Simulation summary

hydroxyl-covered monoclinic ZrO<sub>2</sub>(-111) with a bridging OH density of 4.5 × 10¹⁴ cm⁻², C atom (bonded to 2 H, O and C) of intact adsorbed EtOH, at a coverage of 0.75/nm²; r2SCAN on r2SCAN+rVV10 geometries (remark: a bond of the surface opens); Bader charge of C (ground state) 0.47 e; Bader charge of C (with the core hole, counting its charge) -0.60 e; adsorbate's gain of Bader electrons with the core hole (which overstates the charge transfer) 0.16
Si-I, point defect Au<sub>Si</sub>; DD-RSH-CAM (remark: unreliable, as a larger cell changes the relaxation energy greatly); mean phonon energy (electron capture at charge +1) 39 meV
Ge grain-boundary diffusion in fcc Al along the Σ5 (210)[001] symmetric tilt boundary; r²SCAN (remark: this method missed its lab check); migration barrier of the pair of substitutional Ge and a vacancy on Al sites (along [001]) 0.49 eV; migration barrier of the pair of substitutional Ge and a vacancy on Al sites (along [1-20]) 0.59 eV; migration barrier of the Ge interstitial or interstitialcy (along [001]) 0.44 eV; migration barrier of the Ge interstitial or interstitialcy (along [1-20]) 0.76 eV
a-W<sub>2</sub>N, ISPIN = 1, neighbour if d<sub>ij</sub> < r<sub>i</sub> + r<sub>j</sub> + 0.45 Å (covalent radii); r²SCAN (remark: a learned potential made the glass); mean number of W neighbours of N 4.72; mean number of N neighbours of W 2.36; mean number of W neighbours of W 11.12
amorphous indium-zinc oxide (1:3 In:Zn), O atom (bonded to 4 Zn; 3.01 Å from the defect) at interstitial H (charge +1; as a hydroxyl; nearest metals Zn at 2.5 Å, Zn at 2.5 Å, Zn at 2.6 Å, Zn at 2.6 Å and Zn at 2.6 Å); LAK on r2SCAN geometries (remark: such values missed their lab check; a learned potential made the glass; includes a lasting rearrangement of the glass); quadrupole coupling C_Q of ¹⁷O -3.10 MHz
monoclinic Ga<sub>2</sub>O<sub>3</sub>, point defect Mg<sub>Ga</sub>, charge +1, spin 1, on the Ga site with 6 O at a mean 2.00 Å, about C1 symmetry, nucleus: O with 2 Ga at 1.92 to 2.09 Å and 1 Mg at 2.15 Å, with the most spin; PBEsol on HSE06 geometries; isotropic ¹⁷O hyperfine coupling a -10.5 MHz; axial ¹⁷O hyperfine coupling b (A∥ = a + 2b) -38.4 MHz; quadrupole coupling eQVzz/h of ¹⁷O -6.37 MHz; net spin on the atom (in its Voronoi cell) 0.539 electrons
Ge-substituted Pca2₁ Hf<sub>0.5</sub>Zr<sub>0.5</sub>O<sub>2</sub>, 6.25% of cation sites, coherent with the (001) plane of the polar phase at 0% biaxial strain, in its own most stable orientation, one SQS supercell (Hf<sub>15</sub>Zr<sub>15</sub>Ge<sub>2</sub>O<sub>64</sub>); r²SCAN (remark: not checked against measurements); shortest edge of the pseudocubic cell 5.028 Å; middle edge of the pseudocubic cell 5.065 Å; longest edge of the pseudocubic cell 5.302 Å
bare W(110), bis(cyclopentadienyl)dimethylhafnium adsorbed on a full inhibitor layer of ethanol (bound by EtOH → C2H5O* + ½ H2; 6.7 per nm²), 1.48 nm² cell; r2SCAN+rVV10; shortest distance from the molecule's H to an inhibitor's H 2.14 Å; height of the precursor's Hf above the undisturbed layer's top heavy atom 3.5 Å; net Bader charge of the adsorbed molecule 0.00 e
PSG with a 1:8 P:Si atomic ratio (modeled as Si<sub>32</sub>P<sub>4</sub>O<sub>74</sub>), reaction P-O + H2O → P-OH + H-O of one molecule with one P-O bond, final state of the reaction at a single representative bond with d(P–O) = 1.57 Å, ∠P–O–Si = 132°, attacked P bonded to 4 O, leaving O to 1 P + 1 Si; r2SCAN+rVV10 (remark: the glass is a bond-switching model); Bader charge of the attacked P 3.76 e; Bader charge of the leaving O -1.48 e; Bader charge of the molecule's O -1.42 e; Bader charge of the transferred H 0.67 e
a-InGaZnO<sub>4</sub> (cooling rate 3 K/ps), O atom (bonded to 2 Ga and 2 Zn; 2.86 Å from the defect) at an O vacancy (charge 0; the missing O was bonded to 2 Ga and 1 Zn; nearest metals Zn at 1.4 Å, Ga at 1.6 Å, Ga at 2.6 Å, Ga at 3.2 Å and Zn at 3.5 Å); HSE06 on r2SCAN geometries (remark: such values missed their lab check; a learned potential made the glass); quadrupole coupling C_Q of ¹⁷O 3.90 MHz
gaseous Mg(acac)2(NHMe2), acac: acetylacetonato; PBE0-D3(BJ); dipole moment 2.37 D; HOMO energy -6.20 eV; computed HOMO-LUMO gap 5.46 eV; zero-point energy 843.3 kJ/mol; standard entropy at 298 K 670 J/(mol K); harmonic wavenumber of the strongest infrared band 1663 cm-1
dissociation of adsorbed CH<sub>2</sub>CCHC into adsorbed CHCCHC and H on Ni(111); rev-vdW-DF2 (remark: not checked against measurements); reaction energy (each species adsorbed separately) -0.27 eV
cleavage of the Sc–O bond by aqueous HF<sub>2</sub>⁻ in the Sc(OH)<sub>2</sub>(H<sub>2</sub>O)-OSc(OH)<sub>2</sub>(H<sub>2</sub>O) cluster model of Sc<sub>2</sub>O<sub>3</sub>, 1 M etchant, 3 more waters treated explicitly, bond from the metal to the incoming group forms first; ωB97M-V/C-PCM//B3LYP-D4 (remark: this method missed its lab check; the change with temperature is unreliable; the metal has fewer neighbors than in many solids, so may react far more easily than its film; the metal may hold too few waters; ωB97M-V's barriers on metals are below measured ones; forms with a further bridge, which can be much lower, were left out); log10 of the Eyring rate per bond in s⁻¹ (80 °C, 1 mol/L of etchant) 2.8
the transition state of the gas-phase reaction WF6 + Si(OSiH3)3 → WF5 + SiF(OSiH3)3, doublet path; second reactant: a molecular model of an E′ centre, which is a threefold Si with an unpaired electron; surface modeled: silica; ωB97X-D3(BJ); W-F distance (breaking bond) 1.86 Å; W-F Mayer bond order (breaking bond) 0.96; Si-F distance (forming bond) 2.92 Å; Si-F Mayer bond order (forming bond) 0.05
the gas-phase reaction MnBr3 → MnBr2 + Br; r2SCAN-D4//PBE0-D3(BJ); bond dissociation enthalpy at 298 K 167.2 kJ/mol
bare Cu(111) slab, reaction HfCpCl3 → Hf(C5H5)Cl2* + Cl* (HfCpCl3 = trichloro(cyclopentadienyl)hafnium), 0.88 nm² surface unit cell; r2SCAN+rVV10; Bader charge of the reacting Cu atom at the transition state -0.01 e; Bader charge of the reacting Hf atom at the transition state 2.12 e; Bader charge of the reacting Cl atom at the transition state -0.61 e